An atomically thin sheet of Ga4In2Se3Te2S was studied in HSE06@PBE, where its calculated E_g equals 2.60 eV.
body-centered cubic Na was studied in GGA-PBEsol, where its DOS near E_F (about ±0.4 eV) equals 0.467 states/eV per atom.
Si substituting for Sb in Li3SbS3 (R-3) (1 in 4) was studied in GGA-PBEsol, where its a equals 7.040 Å, its lattice parameter c equals 19.02 Å, its average bond length at the dopant site (3 nearest neighbors) equals 2.186 Å and its relative change in volume per atom equals -0.483 %.
Within GGA-PBE, the (001) surface of InCl (Cmcm) (15.8 Å film) is found to have an ionisation energy of 5.12 eV.
HgPdRbCsI6 (I-4m2) was studied in r2SCAN+SOC (remark: doubtful: it includes the strain energy of another functional's geometry), where its heat of formation equals -1.04 eV atom⁻¹.
Pb6TeS2Se3 (Cm) was studied in revTPSS (remark: doubtful: the gap is so narrow that the bands may be crossed or inverted), where its calculated E_g equals 0.06 eV.
ordered Si0.5Ge0.25Sn0.25 (P3m1) was studied in HSEsol (remark: doubtful: the step to a band edge, which was taken from another method's bands, may not hold here), where its calculated E_g equals 0.00 eV.
Within GGA-PBEsol, Ge-site Ga (GaGe) (next to 3 Ag and 6 Y) in AgYGe (P31m) (1 in 9) is found to have an a of 7.055 Å, a lattice parameter c of 4.172 Å, an average bond length at the dopant site (9 nearest neighbors) of 2.873 Å and a relative change in volume per atom of 0.235 %.
ordered Zr0.5Ti0.5N (Pmmn) was studied in optB86b-vdW, where its DOS near E_F (about ±0.2 eV) equals 0.392 states/eV per atom.
The neutral Al vacancy (VAl) in AlSb (32-atom cell, Sb-rich) was studied in GGA-PBEsol, where its E_form equals 2.48 eV.
The (110) surface of MgZnTe2 (Pmc21) (7.8 Å film) was studied in LDA, where its ionisation energy equals 5.77 eV.
The neutral Hf vacancy (VHf) in NaCl-type HfC (32-atom cell, C-rich) was studied in GGA-PBEsol, where its E_form equals 7.46 eV.
Within PBEsol+D3(BJ), ordered InSbSe0.5Te2.5 (Cm) (remark: doubtful) is found to have a DOS near E_F (about ±0.4 eV) of 0.275 states/eV per atom.
Ni-site Zn (ZnNi) in Fe4NiCo3 (Im-3m) (1 in 4) was studied in MACE-MPA-0 (machine-learned potential), where its ΔE_sub equals 0.43 eV.
Within PBE+D4, the (11-20) surface of Al4C2Si (R-3m) (8.9 Å film) is found to have a DOS near E_F (about ±0.2 eV) of 0.073 states/eV per atom.
Within GGA-PBE, an atomically thin sheet of GeSe is found to have an ionisation energy of 4.53 eV.